{"formula": "Ti₂Nb₂VFe", "sg": "C2/m", "xc": "RPA@r2SCAN", "energy of mixing from Ti2V3Fe and Ti2Nb3Fe in the R-3m structure [meV/atom]": 17.80}